When the Al<sub>Ga</sub> defect (next to 6 Ga, 3 Rh, 4 Ru and 1 Sc) in Ga<sub>4</sub>RhRu<sub>2</sub>Sc (R-3m, rhombohedral) (1 in every 16 substituted) is calculated with GGA-PBEsol, the density of electronic states g(E) within roughly 0.4 eV on either side of the Fermi level is 0.346 states/eV per atom.

We ran TASK on a neutral H interstitial in Ti2TaB6 (P-31m) (27-atom cell) and found that its density of electronic states g(E) within roughly 0.4 eV on either side of the Fermi level is 0.208 states/eV per atom.

When Zn<sub>9</sub>Cu<sub>3</sub>Mg (P-1, triclinic) is calculated with N12, the density of electronic states g(E) within roughly 0.4 eV on either side of the Fermi level is 0.284 states/eV per atom.

When the N<sub>i</sub><sup>0</sup> defect in Rh<sub>3</sub>V (P6<sub>3</sub>/mmc, hexagonal) (supercell of 24 atoms) is calculated with HSE, the density of electronic states g(E) within roughly 0.4 eV on either side of the Fermi level is 0.523 states/eV per atom.

When InPt<sub>6</sub>Cr (P4/mmm, tetragonal) is calculated with GGA-PBEsol, the density of electronic states g(E) within roughly 0.4 eV on either side of the Fermi level is 0.922 states/eV per atom, the spin polarization around the Fermi energy is 43.89 % and the largest local spin magnetic moment μ<sub>spin</sub> is 2.493 μ_B.

When VAsTe (Immm) is calculated with MS-PBEl, the density of electronic states g(E) within roughly 0.4 eV on either side of the Fermi level is 0.445 states/eV per atom, the spin polarization around the Fermi energy is 35.44 % and the largest local spin magnetic moment μ<sub>spin</sub> is 1.194 μ_B.

We ran HSE on Pd<sub>7</sub>Sr<sub>3</sub>Si<sub>2</sub> (C2/m, monoclinic) and found that its density of electronic states g(E) within roughly 0.4 eV on either side of the Fermi level is 0.315 states/eV per atom.

When a neutral C interstitial in Zr4NiS8 (C2/m) (26-atom cell) is calculated with BLYP, the density of electronic states g(E) within roughly 0.4 eV on either side of the Fermi level is 0.385 states/eV per atom.

When Ca2Ag (I4/mcm) is calculated with LDA, the density of electronic states g(E) within roughly 0.4 eV on either side of the Fermi level is 0.782 states/eV per atom.

When HfTiSe2Te2 (P-3m1) is calculated with optB86b-vdW, the density of electronic states g(E) within roughly 0.4 eV on either side of the Fermi level is 0.505 states/eV per atom.

We ran r2SCAN+SOC on the Vac<sub>Ga</sub><sup>0</sup> defect (next to 2 Ga) in Ga<sub>3</sub>PdSr<sub>3</sub> (P-1, triclinic) (supercell of 28 atoms) and found that its density of electronic states g(E) within roughly 0.4 eV on either side of the Fermi level is 0.660 states/eV per atom.

When the Vac<sub>Ba</sub><sup>0</sup> defect (site 1 of 2) in Ta<sub>2</sub>ZrBa<sub>3</sub>O<sub>9</sub> (P4/mmm, tetragonal) (supercell of 30 atoms) is calculated with WC, the density of electronic states g(E) within roughly 0.4 eV on either side of the Fermi level is 0.169 states/eV per atom.